{"formula": "Cs2PbTe2", "sg": "P21/c", "xc": "DFT-r2SCAN", "volume [Å³ per atom]": 50.6}